Relaxed structures from a DFT study of Zn on Ga's site at the Ga core of the perfect 60° dislocation in GaAs (F-43m)

They can include metastable forms and reference structures, such as a clean host or a free molecule. Learned potentials proposed many of the starting structures, and made any amorphous part.

The defect in the dipole's cell (As288Ga287Zn, charge -1), relaxed in r2SCAN:
576
Lattice="18.9511 -19.7375 -0.8986 22.6495 19.7375 0.508 0 0 16.0337" pbc="T T T"
As 24.822 -0.435 -0.23
As 23.013 -3.715 0.009
Ga 18.339 -2.878 -0.002
Ga 25.316 -2.875 0.012
Ga 23.176 -6.184 0.133
As 16.105 -3.758 0.086
As 20.647 -16.856 0.209
Ga 23.031 -16.025 0.21
As 23.194 -13.566 0.239
As 25.616 -10.277 0.234
Ga 20.953 -9.472 0.205
As 20.872 -7.002 0.153
As 27.955 -6.923 0.205
Ga 16.28 -6.202 0.215
As 30.334 -3.435 0.189
Ga 16.127 -16.029 0.268
As 16.281 -13.578 0.326
Ga 25.554 -12.767 0.255
Ga 18.589 -12.732 0.259
As 18.631 -10.28 0.258
Ga 27.953 -9.445 0.275
Ga 30.293 -5.995 0.272
Ga 14.069 -9.482 0.387
As 14.018 -7.059 0.391
Ga 11.649 -3.02 0.416
As 11.14 -0.645 0.387
As 11.783 -10.288 0.515
Ga 32.872 -2.738 0.495
Ga 9.478 -6.371 0.621
As 7.164 -7.049 0.726
As 9.473 -3.988 0.745
As 40.428 -0.434 0.664
As 33.502 -0.317 0.741
Ga 35.914 0.448 0.694
As 36.463 2.87 0.839
Ga 5.172 -2.855 0.876
Ga 1.201 0.449 1.048
Ga 32.137 3.972 1.011
Ga 34.445 7.044 0.962
As 5.711 -0.44 1.073
Ga 8.139 0.33 1.067
As 8.825 2.743 1.138
As 29.901 3.113 1.148
As 32.131 6.36 1.062
Ga 27.56 7.078 1.24
Ga 29.815 10.281 1.165
Ga 11.358 3.449 1.266
As 11.316 6.001 1.25
Ga 13.65 6.923 1.327
As 13.657 9.446 1.275
As 27.521 9.497 1.258
Ga 16 10.272 1.349
Ga 25.332 13.592 1.341
Ga 25.443 3.744 1.412
As 18.404 6.153 1.407
As 25.312 6.189 1.353
Ga 20.709 6.984 1.403
As 20.668 9.446 1.376
Ga 22.972 10.284 1.351
As 23.027 12.74 1.381
As 16.062 12.762 1.355
Ga 18.422 13.559 1.398
As 25.503 16.043 1.42
As 14.448 -0.547 1.545
As 16.252 2.835 1.463
As 23.209 2.86 1.503
Ga 18.553 3.686 1.491
As 18.62 16.023 1.459
Ga 20.996 16.868 1.467
As 21.363 -0.443 1.748
Ga 16.676 0.386 1.668
Ga 23.618 0.419 1.731
As 28.274 -0.357 1.773
As 19.52 -3.722 2.023
Ga 21.795 -2.888 1.984
Ga 19.708 -6.181 2.15
As 26.602 -3.66 2.062
Ga 14.938 -2.934 2.071
Ga 28.944 -2.773 2.121
Ga 30.268 0.905 2.07
Ga 19.542 -16.016 2.222
Ga 22.047 -12.733 2.241
As 22.094 -10.27 2.233
Ga 24.424 -9.461 2.225
As 17.426 -7.017 2.226
As 24.387 -6.982 2.159
Ga 26.711 -6.144 2.185
As 17.203 -16.879 2.26
As 19.713 -13.56 2.261
Ga 15.187 -12.727 2.345
As 29.123 -10.32 2.296
Ga 17.495 -9.465 2.268
As 31.475 -6.887 2.308
As 15.204 -10.293 2.375
Ga 12.877 -6.267 2.412
As 12.753 -3.854 2.4
Ga 10.64 -9.521 2.541
Ga 33.851 -6.121 2.455
As 34.013 -3.635 2.506
As 10.617 -7.123 2.599
Ga 36.45 -2.859 2.57
As 36.971 -0.429 2.687
Ga 39.355 0.427 2.678
Ga 6.075 -6.208 2.754
Ga 8.463 -3.097 2.792
Ga 32.571 0.732 2.789
As 6.159 -3.777 2.855
Ga 35.465 3.792 2.863
As 35.542 6.213 2.944
As 2.272 -0.413 3.046
As 33.172 3.088 2.983
As 9.049 -0.73 3.095
Ga 4.653 0.435 3.077
As 5.209 2.859 3.109
Ga 7.657 3.618 3.139
Ga 30.996 7.117 3.09
As 30.964 9.518 3.148
Ga 28.759 3.906 3.17
As 7.764 6.109 3.163
As 28.716 6.314 3.227
Ga 10.14 6.887 3.235
As 12.67 2.703 3.308
As 24.111 9.458 3.347
Ga 12.488 10.318 3.26
Ga 26.392 10.308 3.278
As 26.425 12.743 3.328
Ga 13.151 0.232 3.428
As 26.596 2.915 3.423
Ga 14.988 3.637 3.423
As 14.879 6.123 3.354
As 21.881 6.161 3.412
Ga 17.205 6.967 3.398
Ga 24.159 7.009 3.361
As 17.18 9.445 3.361
Ga 19.508 10.266 3.38
As 19.571 12.732 3.399
Ga 21.9 13.568 3.395
Ga 24.433 16.893 3.44
As 19.765 2.857 3.52
Ga 22.037 3.703 3.492
As 22.097 16.025 3.461
As 17.899 -0.449 3.719
Ga 20.159 0.408 3.712
Ga 27.041 0.498 3.725
As 24.822 -0.435 3.779
As 23.014 -3.714 4.021
Ga 18.341 -2.886 4.007
Ga 25.318 -2.875 4.023
As 16.104 -3.758 4.095
As 20.648 -16.857 4.219
Ga 23.031 -16.025 4.216
As 23.193 -13.561 4.246
As 25.61 -10.277 4.24
Ga 20.935 -9.458 4.232
As 20.875 -6.996 4.171
As 27.957 -6.923 4.216
Ga 16.277 -6.2 4.232
Ga 23.182 -6.181 4.15
As 30.334 -3.435 4.198
Ga 16.128 -16.03 4.278
As 16.279 -13.578 4.337
Ga 25.556 -12.768 4.261
Ga 18.587 -12.738 4.275
As 18.626 -10.283 4.277
Ga 27.954 -9.444 4.28
Ga 30.296 -5.994 4.281
Ga 14.077 -9.481 4.395
As 14.017 -7.059 4.399
Ga 11.648 -3.021 4.425
As 11.14 -0.646 4.391
As 11.788 -10.287 4.521
Ga 32.873 -2.738 4.504
Ga 9.478 -6.37 4.63
As 7.163 -7.049 4.734
As 40.428 -0.433 4.673
As 33.502 -0.317 4.749
Ga 35.914 0.449 4.703
As 9.473 -3.988 4.753
As 36.463 2.87 4.848
Ga 5.172 -2.859 4.885
Ga 32.139 3.972 5.019
Ga 34.447 7.045 4.97
As 5.711 -0.445 5.083
Ga 8.137 0.328 5.077
Ga 1.202 0.447 5.057
As 8.826 2.74 5.148
As 32.132 6.361 5.07
As 29.902 3.113 5.156
Ga 27.56 7.078 5.248
Ga 29.813 10.282 5.173
Ga 11.36 3.448 5.274
As 11.318 6 5.26
Ga 13.652 6.923 5.335
As 13.661 9.445 5.284
As 27.52 9.497 5.266
Ga 25.331 13.591 5.349
Ga 25.443 3.744 5.421
As 18.404 6.153 5.415
As 25.312 6.189 5.361
Ga 20.709 6.984 5.411
As 20.668 9.446 5.385
Ga 16.002 10.273 5.357
Ga 22.972 10.283 5.359
As 23.027 12.74 5.389
As 16.063 12.762 5.363
Ga 18.423 13.56 5.406
As 25.503 16.042 5.429
As 16.252 2.834 5.47
As 23.209 2.86 5.512
Ga 18.554 3.686 5.499
As 18.621 16.024 5.468
Ga 20.996 16.868 5.475
As 14.448 -0.547 5.554
Ga 16.676 0.385 5.675
Ga 23.618 0.419 5.74
As 21.363 -0.444 5.757
As 28.274 -0.356 5.782
As 19.52 -3.722 6.035
Ga 21.795 -2.888 5.997
As 26.602 -3.66 6.072
Ga 14.938 -2.934 6.083
Ga 28.944 -2.773 6.13
Ga 30.268 0.905 6.079
Ga 19.542 -16.015 6.233
As 22.094 -10.269 6.235
Ga 24.424 -9.46 6.235
As 17.426 -7.016 6.239
As 24.387 -6.981 6.173
Ga 19.708 -6.18 6.177
Ga 26.712 -6.143 6.196
As 17.203 -16.879 6.27
As 19.713 -13.56 6.275
Ga 22.047 -12.732 6.252
As 29.124 -10.32 6.302
Ga 17.495 -9.464 6.295
As 31.475 -6.887 6.317
Ga 15.187 -12.727 6.358
As 15.204 -10.293 6.386
Ga 12.877 -6.266 6.422
As 12.753 -3.853 6.409
Ga 10.64 -9.521 6.546
Ga 33.851 -6.121 6.463
As 34.013 -3.635 6.515
As 10.617 -7.123 6.607
Ga 36.45 -2.859 6.579
As 36.971 -0.429 6.696
Ga 39.355 0.427 6.687
Ga 6.076 -6.207 6.763
Ga 8.463 -3.096 6.801
Ga 32.571 0.733 6.798
As 6.16 -3.777 6.865
Ga 35.465 3.792 6.873
As 33.173 3.088 6.992
As 35.542 6.213 6.953
As 9.053 -0.73 7.102
As 2.272 -0.413 7.056
Ga 4.653 0.435 7.085
As 5.209 2.858 7.114
Ga 7.657 3.619 7.146
Ga 30.996 7.117 7.097
Ga 28.76 3.907 7.178
As 7.764 6.109 7.171
As 28.716 6.314 7.235
Ga 10.14 6.888 7.242
As 30.963 9.518 7.154
As 12.67 2.702 7.318
Ga 12.488 10.318 7.266
Ga 26.393 10.309 7.287
As 26.426 12.744 7.337
Ga 13.149 0.231 7.437
As 26.596 2.916 7.431
Ga 14.988 3.635 7.432
As 14.879 6.122 7.364
As 21.881 6.162 7.42
Ga 17.205 6.967 7.406
Ga 24.159 7.01 7.369
As 17.18 9.445 7.371
As 24.111 9.459 7.356
Ga 19.508 10.266 7.389
As 19.571 12.732 7.407
Ga 21.9 13.568 7.403
Ga 24.433 16.893 7.449
As 19.765 2.858 7.528
Ga 22.038 3.705 7.5
As 22.097 16.025 7.469
As 17.898 -0.444 7.726
Ga 20.159 0.41 7.721
Ga 27.041 0.499 7.734
As 24.823 -0.434 7.788
As 23.014 -3.714 8.031
Ga 18.34 -2.879 8.016
Ga 25.317 -2.875 8.033
As 16.105 -3.759 8.104
As 20.648 -16.856 8.23
Ga 23.031 -16.024 8.221
As 25.616 -10.276 8.246
As 20.872 -7 8.19
As 27.956 -6.923 8.226
Ga 23.176 -6.183 8.167
As 30.334 -3.435 8.206
Ga 16.127 -16.029 8.289
As 16.281 -13.577 8.348
As 23.193 -13.565 8.253
Ga 25.553 -12.766 8.267
Ga 18.589 -12.732 8.292
As 18.632 -10.279 8.296
Ga 20.955 -9.47 8.26
Ga 27.953 -9.445 8.285
Ga 16.28 -6.202 8.25
Ga 30.294 -5.994 8.29
Ga 14.069 -9.482 8.404
As 14.018 -7.059 8.407
Ga 11.649 -3.02 8.435
As 11.14 -0.645 8.405
As 11.783 -10.288 8.527
Ga 32.872 -2.738 8.512
Ga 9.478 -6.371 8.639
As 7.164 -7.049 8.743
As 40.428 -0.434 8.682
Ga 35.914 0.449 8.712
As 9.473 -3.988 8.762
As 33.502 -0.317 8.758
Ga 5.172 -2.855 8.894
As 36.463 2.87 8.857
Ga 32.138 3.972 9.027
Ga 34.446 7.045 8.979
As 5.712 -0.441 9.092
Ga 8.14 0.329 9.085
Ga 1.201 0.449 9.066
As 32.131 6.36 9.078
As 8.825 2.742 9.157
As 29.902 3.113 9.165
Ga 29.815 10.281 9.181
Ga 11.358 3.449 9.283
As 11.316 6.001 9.268
Ga 13.65 6.923 9.344
Ga 27.561 7.079 9.257
As 13.657 9.446 9.293
As 27.521 9.498 9.274
Ga 25.444 3.746 9.429
As 18.404 6.153 9.424
As 25.313 6.191 9.369
Ga 20.71 6.984 9.42
As 20.669 9.446 9.393
Ga 16 10.272 9.366
Ga 22.972 10.284 9.368
As 23.027 12.74 9.398
As 16.062 12.762 9.372
Ga 18.422 13.56 9.414
Ga 25.332 13.592 9.358
As 25.503 16.043 9.438
As 16.252 2.835 9.479
As 23.21 2.863 9.52
Ga 18.554 3.687 9.508
As 18.62 16.024 9.476
Ga 20.996 16.868 9.484
As 14.448 -0.547 9.562
Ga 16.677 0.385 9.685
Ga 23.619 0.423 9.748
As 21.364 -0.439 9.766
As 28.274 -0.356 9.79
As 19.517 -3.712 10.037
Ga 21.794 -2.883 10.006
As 26.601 -3.66 10.081
Ga 14.94 -2.934 10.091
Ga 28.942 -2.773 10.138
Ga 30.268 0.905 10.086
Ga 19.542 -16.004 10.242
Ga 22.05 -12.701 10.248
Ga 24.398 -9.473 10.23
As 17.434 -7.022 10.248
As 24.381 -6.986 10.186
Ga 19.717 -6.167 10.204
Ga 26.701 -6.145 10.204
As 17.205 -16.879 10.278
As 19.717 -13.553 10.289
As 22.088 -10.26 10.263
As 29.116 -10.319 10.312
Ga 17.493 -9.476 10.325
As 31.473 -6.887 10.326
Ga 15.183 -12.726 10.368
As 15.197 -10.293 10.389
Ga 12.878 -6.268 10.431
As 12.754 -3.854 10.417
Ga 33.849 -6.121 10.471
As 34.012 -3.636 10.523
Ga 10.641 -9.521 10.556
As 10.618 -7.123 10.615
Ga 36.449 -2.859 10.587
As 36.97 -0.43 10.704
Ga 39.355 0.428 10.695
Ga 6.076 -6.207 10.772
Ga 8.463 -3.096 10.809
Ga 32.57 0.732 10.806
As 6.16 -3.777 10.873
Ga 35.464 3.791 10.881
As 33.171 3.087 11
As 35.54 6.212 10.961
As 9.05 -0.729 11.113
As 2.272 -0.412 11.064
Ga 4.653 0.441 11.094
As 5.206 2.866 11.126
Ga 30.997 7.118 11.106
Ga 7.653 3.623 11.155
Ga 28.761 3.909 11.186
As 7.758 6.113 11.181
As 28.717 6.316 11.243
As 30.965 9.519 11.163
As 12.669 2.703 11.326
Ga 10.135 6.889 11.251
Ga 12.483 10.318 11.276
Ga 26.393 10.309 11.295
As 26.426 12.744 11.345
Ga 13.151 0.232 11.445
As 26.598 2.919 11.439
Ga 14.988 3.636 11.44
As 14.878 6.123 11.372
As 21.882 6.162 11.429
Ga 17.205 6.967 11.415
Ga 24.16 7.01 11.378
As 17.179 9.446 11.379
As 24.112 9.459 11.364
Ga 19.507 10.266 11.398
As 19.571 12.732 11.416
Ga 21.9 13.568 11.412
As 19.765 2.859 11.537
Ga 22.038 3.705 11.509
As 22.097 16.026 11.478
Ga 24.433 16.895 11.458
As 17.898 -0.445 11.736
Ga 20.159 0.411 11.729
Ga 27.043 0.503 11.742
As 24.826 -0.428 11.795
As 23.02 -3.705 12.037
Ga 18.342 -2.88 12.024
Ga 25.318 -2.867 12.039
As 16.106 -3.759 12.112
As 20.648 -16.853 12.236
Ga 23.028 -16.009 12.232
Zn 20.933 -9.453 12.249
As 20.87 -7.011 12.184
As 27.952 -6.924 12.232
Ga 16.283 -6.203 12.249
Ga 23.147 -6.174 12.166
As 30.333 -3.436 12.215
Ga 16.121 -16.033 12.295
As 23.183 -13.548 12.262
Ga 25.544 -12.759 12.277
Ga 18.569 -12.71 12.293
As 18.646 -10.282 12.298
As 25.596 -10.271 12.257
Ga 27.938 -9.446 12.296
Ga 30.29 -5.995 12.298
As 16.274 -13.587 12.354
Ga 14.074 -9.484 12.412
As 14.019 -7.06 12.416
Ga 11.65 -3.021 12.442
As 11.141 -0.646 12.409
As 11.786 -10.288 12.537
Ga 32.87 -2.739 12.521
Ga 9.479 -6.371 12.647
As 40.428 -0.433 12.69
Ga 35.911 0.446 12.72
As 7.164 -7.049 12.751
As 9.474 -3.988 12.77
As 33.499 -0.319 12.766
Ga 5.171 -2.855 12.902
As 36.459 2.866 12.865
Ga 32.138 3.972 13.036
Ga 34.446 7.044 12.987
As 5.71 -0.44 13.099
Ga 8.136 0.331 13.094
Ga 1.201 0.452 13.074
As 32.131 6.36 13.087
As 8.823 2.744 13.164
As 29.902 3.112 13.173
Ga 29.815 10.282 13.19
Ga 11.357 3.45 13.291
As 11.314 6.002 13.276
Ga 27.561 7.078 13.265
As 13.656 9.445 13.301
As 27.522 9.498 13.283
Ga 25.444 3.746 13.437
As 18.404 6.154 13.433
As 25.313 6.191 13.378
Ga 13.648 6.923 13.352
Ga 20.709 6.984 13.428
As 20.668 9.446 13.402
Ga 15.999 10.272 13.374
Ga 22.972 10.284 13.376
As 23.027 12.741 13.406
As 16.062 12.762 13.38
Ga 18.422 13.56 13.423
Ga 25.332 13.592 13.366
As 25.503 16.043 13.446
As 16.252 2.836 13.488
As 23.21 2.863 13.529
Ga 18.554 3.687 13.516
As 18.62 16.024 13.484
Ga 20.996 16.869 13.492
As 14.448 -0.546 13.571
Ga 16.676 0.386 13.693
As 21.364 -0.439 13.774
As 28.273 -0.357 13.798
Ga 23.619 0.422 13.756
Ga 21.793 -2.884 14.007
As 19.517 -3.713 14.054
As 26.601 -3.661 14.087
Ga 14.939 -2.934 14.097
Ga 28.942 -2.774 14.147
Ga 30.267 0.905 14.097
Ga 19.542 -16.005 14.248
As 22.087 -10.262 14.239
As 24.381 -6.988 14.179
Ga 19.717 -6.172 14.155
Ga 26.701 -6.146 14.211
As 17.205 -16.879 14.285
As 19.717 -13.553 14.282
Ga 22.05 -12.702 14.279
As 29.116 -10.319 14.319
Ga 17.49 -9.478 14.274
Ga 24.398 -9.474 14.263
As 17.434 -7.022 14.251
As 31.473 -6.887 14.333
Ga 15.183 -12.727 14.37
As 15.196 -10.294 14.407
Ga 12.878 -6.267 14.437
As 12.754 -3.853 14.425
Ga 33.849 -6.121 14.48
As 34.012 -3.636 14.531
Ga 10.641 -9.521 14.565
As 10.618 -7.123 14.624
Ga 36.449 -2.859 14.596
As 36.97 -0.43 14.712
Ga 39.355 0.428 14.703
Ga 6.076 -6.207 14.78
Ga 8.464 -3.096 14.817
Ga 32.57 0.732 14.815
As 6.16 -3.776 14.881
Ga 35.463 3.791 14.889
As 33.171 3.087 15.009
As 35.539 6.211 14.971
As 9.052 -0.729 15.119
As 2.271 -0.412 15.071
Ga 4.652 0.441 15.101
As 5.205 2.866 15.131
Ga 30.996 7.117 15.115
Ga 7.653 3.623 15.163
Ga 28.76 3.907 15.195
As 7.758 6.113 15.186
As 30.965 9.518 15.172
As 12.668 2.703 15.334
As 28.717 6.314 15.252
Ga 10.135 6.889 15.259
Ga 12.482 10.318 15.284
Ga 26.393 10.309 15.304
As 26.596 2.916 15.448
Ga 14.987 3.636 15.449
As 14.878 6.123 15.38
As 21.881 6.162 15.437
Ga 17.204 6.967 15.423
Ga 24.16 7.01 15.386
As 17.179 9.446 15.387
As 24.112 9.459 15.373
Ga 19.507 10.266 15.406
As 19.571 12.732 15.424
As 26.426 12.744 15.353
Ga 21.9 13.568 15.42
Ga 13.148 0.232 15.453
As 19.765 2.859 15.545
Ga 22.038 3.705 15.517
As 22.097 16.026 15.486
Ga 24.433 16.894 15.466
As 17.898 -0.443 15.746
Ga 20.158 0.41 15.736
Ga 27.041 0.498 15.75
